Calculated properties

Q: What does RPBE give for P segregant at the Ti-terminated Cu(111)/TiN(111) coincidence interface (areal solute density 1/0.66 nm⁻², commensurate 4:3 surface cells, θ = 30°, ε(TiN) = -2.4%, -2.4%) (remark: the same calculation in r2SCAN missed its lab check; an idealized interface, with no sites tried inside the TiN; the conductor would break within itself first)?
A: The Rice-Wang strengthening energy per solute atom (positive = strengthening, negative = embrittling), solute remaining on the Cu surface is 0.07 eV.

Task: estimate the PBEsol ΔSCF on r²SCAN+rVV10 geometries result for a Hf atom (in Cl5H5HfN3Si2; bonded to 3 N, and to 4 N of the surface) of the adsorbed product of the step Hf-N-H* + Si2Cl6 → Hf-N-Si(SiCl3)Cl2* + HCl (earlier: HfCl4 binds at N-H and loses Cl as HCl, then NH3 replaces the grafted group's Cl with NH2, releasing HCl (three times); SiCl3 = trichlorosilyl) on β-Si3N4(0001) with 6.0 NH2 and 6.0 NH per nm² (coverage 0.67 per nm²) (remark: not checked against measurements; the product may have lower forms; less sure for a transition metal in a compound).
Answer: Hf 4f7/2 binding energy shift relative to Hf bonded to 4 Cl in gas-phase HfCl4 -4.81 eV

Q: What does DD-PBE0 on HSE06 geometries give for Pt at the Si position in 3C-SiC (space group F-43m, no. 216) (3C polytype, charge +1, spin 1/2, about C1 symmetry, nucleus: C with 3 Si at 1.86 to 1.91 Å and 1 Pt at 2.02 Å, 2.02 Å from the atom with the most spin)?
A: The A_iso(¹³C) is 11.5 MHz, the ¹³C anisotropic hyperfine parameter b (A∥ = a + 2b) is 12.0 MHz and the ∫(ρ↑ − ρ↓) dV over the atom's Voronoi cell is 0.118 electrons.

Q: What does HSE06 on r²SCAN+rVV10 geometries give for AlN:Mg,Ti (16.7 and 16.7 cat%, respectively), layered hexagonal structure with the layers fixed flat (in-plane lattice fixed to that of wurtzite (0001) at +3% biaxial strain, one Al32Mg8Ti8N48 special quasirandom structure) (remark: not checked against measurements)?
A: The highest occupied level with respect to that of the wurtzite film, using the anions for alignment is 0.58 eV and the energy of the lowest unoccupied state measured from the wurtzite film's, with the anions as the common reference is -0.57 eV.

Q: What does a mean-field microkinetic model on RPBE//rev-vdW-DF2 (worse than guessing on published processes) give for the W(CO)6/N2H4 thermal ALD process for W on W(110) (doses: 10 Pa for 2 s then 100 Pa for 10 s, with 5 s purges) (remark: this model missed its lab check; the model has no sink for the precursor's carbon, so any that stays limits growth; saturation is unsure, as dense layers rebuild the surface; no growth of W; that may be false, as this functional puts deposition too far uphill)?
A: The net W deposition per ALD cycle at 100 °C is 0.00 atoms/nm², the net W deposition per ALD cycle at 200 °C is 0.00 atoms/nm², the net W deposition per ALD cycle at 300 °C is 0.00 atoms/nm² and the net W deposition per ALD cycle at 400 °C is 0.00 atoms/nm².

Task: estimate the PBEsol ΔSCF on r²SCAN geometries result for an N atom (bonded to 5 Ta at 2.06 to 2.21 Å; 2.4 Å from the defect's centre; 2.1 Å into the electrode from the electrode's outer plane) at interstitial O (3.4 Å into the electrode from the electrode's outer plane) in a stack of TaN(001)/m-HfO2(001)/TaN(001) stack (remark: atoms' shifts narrowly missed their lab check; one small model of the interface; the stack has a lower, rebuilt form; includes a wider rearrangement of the stack).
Answer: N 1s core-electron binding energy (CEBE) from the Fermi level, with one-line calibration to experiment 397.79 eV, ΔEB(N 1s) relative to the electrode-interior average without the defect -0.21 eV, initial-state part of ΔEB(N 1s) w.r.t. the mean EB of interior electrode sites with the defect absent -0.37 eV and ΔEB(N 1s), final-state component, with zero at the mean line inside the electrode of the defect-free stack 0.16 eV

Q: What does r²SCAN give for a complex of Ca at the Zr position and F at the O position in monoclinic ZrO2 (ground-state structure at each charge state q) (remark: not checked against measurements)?
A: The relaxation volume in charge state -1 with the Fermi level at the valence band maximum is 8.1 Å^3, the Ω_rel for q = -1 with EF at the conduction-band minimum is 8.0 Å^3, the strain derivative of the defect formation energy, dE_f/dε, for biaxial tension in the (001) plane, q = -1, EF at the VBM is -125 meV/% and the formation energy change per unit tensile strain under [100] uniaxial stress, q = -1, EF at the valence band maximum is -85 meV/%.

Q: What does r²SCAN give for a Zn atom (neighbours O at 1.89, 1.94, 1.96 and 2.34 Å; nearest metal Ga at 2.89 Å) in amorphous 2:3:1 indium-gallium-zinc oxide (quenched structure 3, no defects) (remark: not checked against measurements; a learned potential made the glass)?
A: The Zn 1s binding energy shift in the initial-state approximation, relative to the Zn mean in the pristine film is -0.11 eV.

Task: estimate the r²SCAN ΔSCF result for an O atom (bonded to 1 Si at 1.62 Å, 1 Al at 1.82 Å and 1 Ti at 2.23 Å; bonded to the added Al; 2.2 Å into the amorphous SiO2 from the electrode's outer plane) at Al on N's site (2.0 Å into the amorphous SiO2 from the electrode's outer plane) in a stack of TiN(001)/a-SiO2/TiN(001) stack with 1.7 extra O atoms per nm² (remark: atoms' shifts narrowly missed their lab check; one small model of the interface; atoms move off their sites; the shift's zero is unsure by a few tenths of an eV).
Answer: shift in the oxygen 1s core-electron binding energy from its mean between 3 and 5.5 Å from the metal in defect-free amorphous SiO2 -0.74 eV

Task: estimate the DD-PBE0 on HSE06 geometries result for Co at the Mg position in Mg1 O1 (charge +2, spin 1/2, about D3d symmetry, nucleus: Mg with 6 O at 2.07 to 2.13 Å, 2.99 Å from the atom with the most spin, mean of 12 alike) (remark: the isotropic part lacks core polarization).
Answer: A_iso(²⁵Mg) -0.69 MHz and ²⁵Mg axial hyperfine parameter b (A∥ = a + 2b) -0.25 MHz

Task: estimate the LAK on r²SCAN geometries result for ZnO (P63mc) with Ge on 2.08% of the Zn sites (8.8×10²⁰ cm⁻³) (periodic array of neutral dopants, at the undoped r2SCAN lattice, site symmetry 3m, no spin-orbit coupling) (remark: the same calculation in HSE06 missed its lab check).
Answer: calculated Eg(doped) − Eg(undoped), taken between host-like band edges -0.122 eV

Q: What does ωB97M-V/SMD//B3LYP-D4 give for the aqueous reaction of H3PO4 with SiF3–N(SiH3)2 (a molecular model of silicon nitride) to cleave the Si–N linkage (with 2 extra explicit water molecules and 1 M etchant, via an associative route) (remark: this method missed its lab check)?
A: The ΔGRC relative to isolated reactants (T = 25 °C) is 23.8 kJ/mol, the ΔG of TS1 for Si-O bond formation at 25 °C with respect to the separate reactants is 37.0 kJ/mol, the Gibbs energy change from the separated reactants to the first intermediate (adduct) at 25 °C is 25.9 kJ/mol, the Gibbs free energy change from the separated reactants to the second intermediate, an adduct, at 25 °C is 23.6 kJ/mol, the relative free energy of TS3 (2 H transfers, 25 °C, isolated reactants = 0) is 33.9 kJ/mol and the Gibbs free energy of the third intermediate (adduct) relative to the separated reactants at 25 °C is 13.2 kJ/mol.

Task: estimate the r²SCAN result for an O atom (bonded to 2 In and 2 Zn; 2.88 Å from the defect) at an O vacancy holding one H (charge -1; as H on metal; the missing O was bonded to 1 Ga and 2 Zn; nearest metals Ga at 1.6 Å, Zn at 1.7 Å, Zn at 2.3 Å, Zn at 3.1 Å and Zn at 3.2 Å) in amorphous 1:1:4 indium-gallium-zinc oxide (remark: not checked against measurements; a learned potential made the glass; metals trap two of the electrons, and in HSE06 such forms are almost never as stable as charge +1; without the cell's charged background, about 0.2 eV higher per unit of positive charge; with the core hole its sign may differ).
Answer: O 1s binding energy shift in the initial-state approximation, relative to the O mean in the pristine film 0.06 eV and initial-state oxygen 1s core-electron binding energy minus that of the same atom without the defect 0.01 eV

Task: estimate the r²SCAN result for cadmium-doped GaP (F-43m) with a dopant concentration of 3.9×10²⁰ atoms/cm³ (1.56% of the gallium replaced) (non-SOC calculation, ordered array of neutral impurities, host at its undoped r2SCAN lattice constants) (remark: not checked against measurements).
Answer: EV − EF (undoped host with the same number of holes in jellium) 0.137 eV

Q: What does PBEsol give for the band of the O-H stretch of hydrogen-bonded OH bonded to Si (one mode per cell) at the reacting site after the step O-HfCl(OH)2* + H2O → O-Hf(OH)3* + HCl (earlier: HfCl4 binds at O-H and loses Cl as HCl, then H2O replaces the grafted group's Cl with OH, releasing HCl (twice)) on α-cristobalite SiO2(101) with 4.9 single silanols per nm² (1.6 nm² cell) (remark: such values missed their lab check in r2SCAN+rVV10; the product may have lower forms)?
A: The harmonic frequency ω is 3055 cm^-1.

Q: What does RPBE//rev-vdW-DF2 give for H2* → 2 H* on Si-terminated Mo3Si(110) with 8.9 Si atoms per nm² preadsorbed (supercell area of 1.35 nm²) (remark: DFT didn't follow the whole path; it binds differently on the clean surface)?
A: The transition-state energy relative to that on the clean surface, both referenced to the gas phase is 0.46 eV.

Task: estimate the HSE06 ΔSCF on r²SCAN geometries result for a complex of Sc at the Hf position and Cu at an interstitial site in monoclinic HfO2 (charge +2, atom: Sc with 7 O at 2.04 to 2.30 Å and 1 Cu at 2.55 Å, part of the defect) (remark: such values missed their lab check, which had only other elements).
Answer: ΔEB(Sc 2p) relative to Sc_Hf (q = -1) 0.67 eV

Q: What does ωB97M-V//r²SCAN+rVV10 give for the ligand transfer F* + B(CH3)3 → CH3* + BF(CH3)2, which hands CH3 to a top Al atom (originally bonded to 2 O and 2 F) on non-crystalline Al2O3 with 7.2 F atoms per square nanometre (1.11 nm² supercell) (remark: r2SCAN+rVV10 missed its lab check on barriers; a more strongly bound state lies off this path; one patch of a glass that a learned potential made; the surface is metastable, as it has a lower form)?
A: The effective barrier including desorption, defined as the largest rise from any state to a later state is 0.71 eV.

Task: estimate the PBE0-D3(BJ)/SMD//B3LYP-D4 with no outer waters result for the solution equilibrium [Ti(H2O)6]^3+ + C2H4O7P2^4- <=> [Ti(C2H5O7P2)(OH)(H2O)3]^- + 2 H2O (water as solvent) (ligand, in any protonation state: 1-hydroxyethane-1,1-diphosphonate) (remark: the same calculation in ωB97M-V/SMD missed its lab check; the method's mean absolute error on like measurements is 10.0 log units).
Answer: log10 K_assoc at T = 25 °C 53.1

Task: estimate the HSE06 result for monoclinic HfO2 (P21/c) alloyed with Mg and W at 6.25% and 6.25% of the metal sites, respectively (fully relaxed, single Hf28Mg2W2O64 SQS) (remark: not checked against measurements).
Answer: calculated bandgap energy (counting any defect levels) 4.0 eV

Task: estimate the ωB97X-D3(BJ) result for gaseous Ti(CH3CH(CH2)O)(CH3CH(CH3)O)3.
Answer: magnitude of the dipole moment 1.94 D

Q: What does harmonic transition-state theory on rev-vdW-DF2 give for SiH2I2* → SiHI2* + H* on Co/Si-terminated CoSi(100) with 2.6 acac per nm² (1.56 nm² cell, acac: acetylacetonate) (remark: this method missed its lab check on clean surfaces' barriers; it may split as it lands)?
A: The log10(kf/s⁻¹) at 200 °C is 11.7, the log10(kf/s⁻¹) at 300 °C is 12.0 and the log10(kf/s⁻¹) at 400 °C is 12.2.

Q: What does DD-PBE0 on HSE06 geometries give for Li at the Al position in Al1 N1 (charge -1, spin 1/2, about C3v symmetry, nucleus: Al with 4 N at 1.82 to 1.92 Å, 3.77 Å from the atom with the most spin, mean of 6 alike)?
A: The quadrupole coupling constant CQ(²⁷Al) is -6.95 MHz and the ∫(ρ↑ − ρ↓) dV over the atom's Voronoi cell is -0.001 electrons.

Task: estimate the r²SCAN with semicore states result for an In atom (bonded to 6 O at 2.09 to 2.35 Å) in amorphous In-Ga mixed oxide with a molar In-to-Ga ratio of 1:1 (quenched structure 7, no defects) (remark: such values missed their lab check, which had only other elements; a learned potential made the glass).
Answer: ¹¹⁵In quadrupolar coupling constant C_Q -207 MHz

Task: estimate the RPBE//r²SCAN+rVV10 result for a neutral Sn atom on In's site in clean InSb (110) facet (1.80 nm² supercell) (remark: r2SCAN+rVV10 missed its lab check).
Answer: segregation energy from the sixth atomic layer to the top atomic layer, negative if favourable -0.31 eV, segregation energy from the sixth atomic layer to the second atomic layer, negative if favourable 0.00 eV, segregation energy from the sixth atomic layer to the third atomic layer, negative if favourable -0.07 eV and ΔE(6→4), negative when favorable -0.01 eV

Task: estimate the PBEsol on r²SCAN geometries result for Re on Ti's site in amorphous TiB2 (mean over sites) (remark: not checked against measurements; a learned potential made the glass; sites were chosen for an easy hop of the host's atom).
Answer: migration energy for exchange with a neighbouring Ti vacancy 2.34 eV

Task: estimate the ωB97M-V/C-PCM//B3LYP-D4 result for the breaking of the Si-N bond in a cluster model of SiCN, Si(CH3)3-NHSiH3, by H3PO4 with H3O⁺ participation in the aqueous phase (direct mechanism with no adduct intermediate, 3 additional explicit waters, preformed etchant complex at 1 mol/L) (remark: this method missed its lab check; the change with temperature is unreliable; ωB97M-V's Si-N barriers are far below those from measured etch rates).
Answer: per-bond log10 TST rate (rate in s⁻¹) for 1 M preassociated etchant at T = 80 °C 7.4 and per-bond log10 TST rate (rate in s⁻¹) for 1 M preassociated etchant at T = 160 °C 6.6

Q: What does r²SCAN give for Os on Ti's site in TiN (space group Fm-3m) (remark: not checked against measurements)?
A: The solution energy of Os relative to bulk Os and bulk Ti is 5.96 eV.

Q: What does PBEsol give for Sb diffusion along the Σ5 (310)[001] symmetric tilt grain boundary in fcc Rh (remark: the same calculation in r2SCAN missed its lab check; may depend on the cell's width)?
A: The Q along [001] (formation + migration) is 1.72 eV, the minimum activation energy over directions, referenced to bulk diffusion is -1.97 eV and the lowest grain-boundary diffusion activation energy relative to bulk, including the segregation energy is -2.70 eV.

Task: estimate the r²SCAN+rVV10 result for the band of the O-H stretch of OH bonded to Ga (2 modes per cell) on GaN(0001), with OH on three in four of the top Ga atoms and H2O on the rest (1.0 nm² cell) (remark: the slab has an unscreened polarization field).
Answer: mean length of the bonds involved in the stretch 0.965 angstrom and Cartesian force constant of the bonded pair projected onto the bond axis 48.4 eV/Å²

Q: What does RPBE on r²SCAN geometries give for Os at an interstitial site in cubic C1 Ta1 (space group Fm-3m, no. 225) (remark: not checked against measurements)?
A: The dissolution energy of Os, referenced to bulk Os is 9.80 eV.

Q: What does DD-r²SCAN give for a complex of a vacant Si site and O at an interstitial site in zincblende SiGe (ordered compound, not a random alloy, M_tot(q = 0) = 0 μB, M_tot(q = -1) = 1 μB) (remark: the same atoms are lower as another defect; such values missed their lab check)?
A: The vertical emission energy for recombination of a conduction band electron with the defect in charge state 0 is 0.53 eV, the optical ionization energy (vertical) for electron detrapping from charge -1 is 0.74 eV, the vertical emission energy for recombination of a valence band hole with the defect in charge state -1 is 0.36 eV and the E_abs for hole photoemission to the valence band from q = 0 (vertical) is 0.57 eV.